Calculated properties

Within AMSET without the carriers' screening of phonons (r2SCAN's bands fitted to HSE06's, with spin-orbit coupling), orthorhombic Cs2Te [Pnma, #62] is found to have an AMSET-calculated hole mobility μh at 900 K of 0.0 cm²/(V s), an AMSET power factor S²σ at optimal hole doping at 900 K of 0.2 μW/(cm K²), a p-type Seebeck coefficient S (10¹⁹ cm⁻³, 900 K, AMSET) of 583 uV/K, a ZT_max (p-type, T = 900 K, κph assumed) of 0.02, a second-best-axis μp at 900 K computed with AMSET of 0.0 cm²/(V s) and a polar optical phonon scattering rate of holes in the pure crystal at 900 K of 3078.6 per ps. Within AMSET without the carriers' screening of phonons (r2SCAN's bands fitted to HSE06's, with spin-orbit coupling), monoclinic Zn3Se2S [Cc, #9] is found to have an AMSET-calculated hole mobility μh at 900 K of 8 cm²/(V s), an AMSET power factor S²σ at optimal hole doping at 900 K of 14.2 μW/(cm K²), a p-type Seebeck coefficient S (10¹⁹ cm⁻³, 900 K, AMSET) of 484 uV/K, a ZT_max (p-type, T = 900 K, κph assumed) of 0.75, a second-best-axis μp at 900 K computed with AMSET of 7 cm²/(V s) and a polar optical phonon scattering rate of holes in the pure crystal at 900 K of 245.1 per ps. ilmenite-type TiSnO3 [R-3] was studied in AMSET without the carriers' screening of phonons (r2SCAN's bands fitted to HSE06's, with spin-orbit coupling), where its AMSET-calculated hole mobility μh at 900 K equals 14 cm²/(V s), its AMSET power factor S²σ at optimal hole doping at 900 K equals 3.1 μW/(cm K²), its p-type Seebeck coefficient S (10¹⁹ cm⁻³, 900 K, AMSET) equals 299 uV/K, its ZT_max (p-type, T = 900 K, κph assumed) equals 0.23, its second-best-axis μp at 900 K computed with AMSET equals 16 cm²/(V s) and its polar optical phonon scattering rate of holes in the pure crystal at 900 K equals 279.7 per ps. tetragonal Ag2BeSiTe4 [I-4, #82] was studied in AMSET without the carriers' screening of phonons (r2SCAN's bands fitted to HSE06's, with spin-orbit coupling), where its AMSET-calculated hole mobility μh at 900 K equals 34 cm²/(V s), its AMSET power factor S²σ at optimal hole doping at 900 K equals 21.0 μW/(cm K²), its p-type Seebeck coefficient S (10¹⁹ cm⁻³, 900 K, AMSET) equals 416 uV/K, its ZT_max (p-type, T = 900 K, κph assumed) equals 1.05, its second-best-axis μp at 900 K computed with AMSET equals 34 cm²/(V s) and its polar optical phonon scattering rate of holes in the pure crystal at 900 K equals 80.8 per ps.